[r2SCAN+rVV10] (010) surface of ferroelectric orthorhombic HfO2 (Pca2_1), polar axis c, with water at a chemical potential of -1.5 eV from a free molecule's energy at 0 K, lowest termination found (remark: not checked against measurements): water coverage = 7.6 H2O per nm²
[r2SCAN+rVV10] hydroxylated α-Al2O3(0001) with 15.3 bridging OH/nm², reaction O-H* + Hf(OtBu)4 → O-Hf(OtBu)3* + tBuOH (first ligand exchange), 1.37 nm² cell: ZPE correction to the adsorption energy of the unreacted adsorbed state = -0.04 eV, zero-point energy correction to the reaction energy from the separated reactants to the separated products = -0.01 eV
[r2SCAN ΔSCF on r2SCAN+rVV10 geometries] adsorbate-free Pt (111) facet, surface Pt atom (bonded to H and 9 Pt; level with the adsorbate-free surface's top heavy atom; one of 3 alike) beside the adsorbed product of the step Ru(dmbd)(CO)3 → C9H9O3Ru* + H* (Ru(dmbd)(CO)3 dissociates at a C-H bond of one of the diene's methyls; dmbd = 2,3-dimethylbutadiene), coverage 0.94 per nm² (remark: its lab check passed, but had no case like this; the program warned about the relaxation's electronic state; the product may have lower forms): Pt 4f7/2 binding energy (referenced to the Fermi level, calibrated to one measured line) = 70.90 eV, Pt 4f7/2 core-level shift with respect to the substrate line = -0.16 eV, initial-state contribution to the Pt 4f7/2 core-level shift relative to the substrate peak = -0.39 eV, Pt 4f7/2 final-state shift vs. the substrate line = 0.23 eV
[DFT-HSE06] substitutional F on the O site in amorphous In-Zn-O (In:Zn = 1:5), at an O site originally bonded to Zn at 2.00 Å, Zn at 2.11 Å, In at 2.15 Å, In at 2.21 Å (remark: a learned potential made the glass; not checked against measurements; one site in one model): incorporation energy of ½F2 into the O vacancy (initial charge 0, final charge +1, Fermi energy at the CBM, negative if exothermic) = -4.62 eV, incorporation energy of ½F2 into the O vacancy (initial charge +2, final charge +1, Fermi energy at the CBM, negative if exothermic) = -4.23 eV
[TASK on r2SCAN+rVV10 geometries] 2H-MoSe2 (P63/mmc) with As on 1.56% of the Se sites (5.0×10²⁰ cm⁻³), bulk layered crystal, periodic array of neutral dopants, at the undoped r2SCAN+rVV10 lattice, no spin-orbit coupling (remark: not checked against measurements): doped-to-undoped band velocity ratio at the Fermi surface, corrected for supercell band folding = 0.93, Fermi-surface spectral weight of the unfolded band = 76 %, As character of the band at the Fermi surface = 4.7 %, projected weight of the undoped band on the atom to be replaced, at the Fermi surface = 0.5 %
[CCSD(T)//PBE0-D3(BJ)] gas-phase reaction Pb(OtBu)2 → Pb(OH)(OtBu) + Me2C=CH2 (remark: not checked against measurements): single-step enthalpy barrier at 298 K = 245.0 kJ/mol
[r2SCAN with HSE06 band edges] YAG (Y3Al5O12) in Ia-3d, Sb(Al), on the 16a site with 6 O neighbours at a mean 1.92 Å, with the pure elements as reservoirs (remark: not checked against measurements): energy of defect formation with the Fermi level at the gap centre = 5.52 eV, lowest-formation-energy charge state at midgap = 2 e
[DFT-r2SCAN] amorphous ternary oxide containing indium and gallium in a mole ratio of 1 to 2, Ga atom (bonded to 4 O at 1.83 to 1.87 Å), defect-free, quenched sample 2 (remark: such values missed their lab check; a learned potential made the glass): ⁷¹Ga NMR quadrupolar coupling parameter C_Q = 8.3 MHz, EFG tensor asymmetry = 0.72
[TASK on r2SCAN geometries] O-doped GaAs (F-43m, 3.4×10²⁰ cm⁻³, 1.56% of As sites substituted), periodic array of neutral dopants, at the undoped r2SCAN lattice, no spin-orbit coupling (remark: not checked against measurements; the conduction band edge is ill-defined): doping-induced shift of the lowest level of the split conduction band edge = -0.963 eV, spectral weight of the lowest CBM-derived level = 24 %, doping-induced shift of the second-lowest level of the split conduction band edge = 0.147 eV, spectral weight of the second-lowest level of the split conduction band edge = 67 %
[rev-vdW-DF2//r2SCAN+rVV10] bare (110) face of molybdenum, reaction MoCl5 → MoCl4* + Cl* at a full inhibitor layer of C6H6 (bound by C6H6 → C6H5* + ½ H2; 2.6 per nm²), 1.54 nm² cell (remark: not checked against measurements; other bonds change too; the inhibitors move aside, over an unknown barrier): reaction energy before product desorption, relative to the separated reactants = -3.12 eV
[r2SCAN + T-matrix and Boltzmann transport] Ge, Sb(Ge), charge +1, no free-carrier scattering, 1e20 defects/cm³ (remark: this method missed its lab check on dopants that give free carriers): average defect scattering rate of 0.5 THz phonons from the force-constant difference alone = 0.0012 ns⁻¹, average defect scattering rate of 1 THz phonons from the force-constant difference alone = 0.024 ns⁻¹, average defect scattering rate of 1.5 THz phonons from the force-constant difference alone = 0.24 ns⁻¹, average defect scattering rate of 2 THz phonons from the force-constant difference alone = 3.4 ns⁻¹, average defect scattering rate of 3 THz phonons from the force-constant difference alone = 5.1 ns⁻¹, average defect scattering rate of 4 THz phonons from the force-constant difference alone = 1.1 ns⁻¹
[optB88-vdW//PBE0-D3(BJ)] gas-phase reaction Hacac → CH3C(O)CHCCH2 + H2O, Hacac: acetylacetone (enol) (remark: the same calculation in ωB97M-V missed its lab check on main-group barriers): single-step activation enthalpy at 298 K = 354.8 kJ/mol
[r2SCAN + transition-state theory] oxygen vacancy in amorphous indium–gallium–zinc oxide (In:Ga:Zn atomic ratio 1:3:2), 168-atom sample no. 2 (remark: a learned potential made the glass; not checked against measurements): Arrhenius activation energy of the defect diffusivity (q = +2, 100–400 °C) = 1.85 eV, log10 D0 (cm²/s), q = +2, 100–400 °C = -1.0
[ωB97M-V/SMD//B3LYP-D4 with no outer waters] [Ga(HO2)2(H2O)4]⁺ dissolved in water, octahedral, singlet, ligand bound by 2 O, protonated at O ×2; ligand, in any protonation state: peroxide: IAO charge on Ga = 1.32 e, ⟨q_IAO(HO2)⟩ per ligand = -0.55 e, mean net charge per inner-sphere water molecule in the intrinsic atomic orbital basis = 0.20 e, most positive IAO partial charge among the hydrogen atoms = 0.446 e
[PBEsol+SOC + Landauer transport] Σ9 (221)[1-10] symmetric tilt grain boundary in bcc Ta (remark: the same calculation in r2SCAN missed its lab check): RA product = 0.987 fΩ m², mean probability of electron backscattering at the interface = 63.4 %, Landauer conductance per unit area = 0.6424 ×10¹⁵ S/m²
[ωB97M-V//ωB97X-D3(BJ)] the gas-phase dissociative ionization e⁻ + TiCl3(NHtBu) → TiCl2(NHtBu) + Cl⁺ + 2 e⁻ (remark: not checked against measurements): thermodynamic energy threshold E_thr at 0 K = 16.90 eV
[PBE0-D3(BJ)//ωB97X-D3(BJ)] the gas-phase ion-pair formation e⁻ + S(OH)(OEt) → S(OEt)⁺ + OH⁻ + e⁻ (remark: not checked against measurements): thermodynamic energy threshold E_thr at 0 K = 10.06 eV
[DFT-r2SCAN] H interstitial in 4:2:3 (In:Ga:Zn) amorphous In-Ga-Zn oxide, charge -1, with H bonded to In at 1.74 Å, In at 2.38 Å, and 2.38 Å from the nearest O (remark: a learned potential made the glass; this method's wavenumbers just missed their lab check): highest harmonic wavenumber of H = 1725 cm^-1, H Bader charge = -0.39 e
[DFT-r2SCAN] InGaZnO4 in a low-density amorphous state at 5.24 g/cm³, H atom (neighbours Zn at 1.79 Å (which has 3 O), In at 1.94 Å (5 O); nearest O at 2.73 and 2.86 Å) at an O vacancy holding one H (charge +1; as H on metal; the missing O was bonded to 1 In, 1 Ga and 1 Zn; nearest metals Zn at 1.8 Å, In at 2.0 Å, Ga at 2.8 Å, Zn at 3.0 Å and Zn at 3.3 Å) (remark: such values missed their lab check, which had only other elements; a learned potential made the glass; the structure isn't a minimum in HSE06): ²H quadrupole coupling constant C_Q = 0.055 MHz, EFG tensor asymmetry = 0.10
[ωB97M-V with measured sublimation enthalpies] reaction Ru(Me-amd)2(CO)2(g) + 2 BH3(g) → Ru(s) + 2 BH2N(C(CH3)(NCH3))(CH3)(g) + 2 CO(g) + H2(g), Me-amd: N,N'-dimethylacetamidinate (remark: this method missed its lab check): reaction enthalpy at 298 K = -2.43 eV
[ωB97M-V//ωB97X-D3(BJ)] gas-phase dissociative electron attachment e⁻ + c-C4F8O → C4F7O⁻ (SMILES F[C]1OC(F)(F)C(F)(F)C1(F)F) + F, parent molecule: octafluorotetrahydrofuran (remark: not checked against measurements): thermodynamic energy threshold E_thr at 0 K = 2.88 eV
[scalar-relativistic Hartree-Fock] free pair of neutral selenium and molybdenum atoms, lowest electronic state found, relative to the separate atoms (remark: not checked against measurements): potential energy of interaction with the atoms 2.2 Å apart = -0.485 eV
[CCSD(T)//ωB97X-D3(BJ)] dissociative electron attachment to gas-phase GeBrI3 yielding I⁻ and GeBrI2 (remark: not checked against measurements): thermodynamic energy threshold E_thr at 0 K = -0.63 eV
[r2SCAN+rVV10] Si36F8O68 model of FSG (SiOF) containing 7 atom % F, reaction Si-O + HCl → Si-Cl + H-O of one molecule with one Si-O bond, at one 1.62 Å bond picked for a low transition state, with the attacked Si bonded to 4 O, and the leaving O to 2 Si at an angle of 131° to the bond, in the product (remark: the glass is a bond-switching model): Si–O distance for the scissile bond (attacked to departing atom) = 2.93 Å, distance between the attacked Si and the Cl of the molecule = 2.05 Å, distance d(Cl–H) between the molecule's Cl and the H being transferred = 2.43 Å, distance between the leaving O and the transferred H = 0.97 Å
[r2SCAN with HSE06 band edges] cubic aluminum arsenide, Br on the As site: highest thermodynamically stable charge state = 2 e, lowest stable net charge = 0.00 e
[r2SCAN ΔSCF on HSE06 geometries] HfO2 on InGa3Zn2O8 (both amorphous), In atom (bonded to 5 O at 2.04 to 2.27 Å; 2.3 Å from the defect's centre; 3.4 Å into the amorphous InGa3Zn2O8 from the interface) at an O vacancy (charge +2; 4.1 Å into the amorphous InGa3Zn2O8 from the interface) in a stack (remark: atoms' shifts narrowly missed their lab check; one small model of the interface; includes a wider rearrangement of the stack; atoms move off their sites): In 3d chemical shift relative to the same atom in the absence of the defect = 1.01 eV
[rev-vdW-DF2] atomic C on the Si-terminated C54-TiSi2(111) surface, axes a < b < c, 1.5 C atoms/nm², most stable site (remark: this method missed its lab check on pure metals; the clean surface is partly reconstructed; a host atom moved far off its site): adsorption energy of carbon with respect to gaseous CH4 less 2 H2 (negative values are exothermic) = 1.51 eV
[rev-vdW-DF2//r2SCAN+rVV10] (0001) surface of LaF3, reaction La(CH3COO)2* + F* + CH3COOH(g) → La(CH3COO)3* + HF(g) at a top La atom (originally bonded to 9 F), 1.33 nm² cell (remark: not checked against measurements): ΔE of ligand uptake = -0.11 eV
[r2SCAN + T-matrix and Boltzmann transport] beta-Si3N4 in P6_3/m, Pt(Si), charge -4, Pt relaxed off the site, no free-carrier scattering, averaged over directions (remark: this method missed its lab check on dopants that give free carriers; the defect's scattering is probably a little low; rough, as it's largely extrapolated to long waves; this method makes the pure crystal's conductivity far too high): κL at room temperature with 1 × 10²¹ defects/cm³ = 12.9 W/m·K
[HSE06-D3(BJ)//r2SCAN+rVV10] bare bixbyite-type In2O3(111), ligand transfer O* + SOCl2 → O-SOCl* + Cl*, which hands Cl to a top In atom (originally bonded to 5 O), 1.78 nm² cell (remark: not checked against measurements): initial-state adsorption energy E_ads (negative values indicate binding) = -1.11 eV
[DFT-r2SCAN] polar orthorhombic (Pca21) HfO2 with Mg on 6.25% of the cation sites and compensating vacancies on 3.12% of the O sites, stress-free, one quasi-random Hf30Mg2O62 cell, lowest unconstrained path found for polarization reversal in 32 formula units (remark: not checked against measurements): energy barrier for polarization reversal = 39.3 meV per formula unit
[HISS] O vacancy in the vicinity of the a-Al2O3/a-ZrO2 interface, 3.1 Å into the amorphous ZrO2 from interface 2, at a site bonded to 2 Zr (remark: one site in one model; a lower structure may be missing; the same calculation in HSE06 missed its lab check): +2/+1 CTL referenced to the VBM of amorphous ZrO2 = 4.51 eV